Simulation summary

We ran r2SCAN meta-GGA on Ni substituting for Sc at the Σ5 (310)[001] symmetric tilt grain boundary in L12 Al3Sc (1.89 solute atoms per nm²) and found that its smallest distance between an nickel atom and any aluminum atom is 2.29 Å, its smallest distance between an nickel atom and any scandium atom is 2.60 Å and its GB expansion along the plane normal, referenced to the clean GB is -0.07 Å.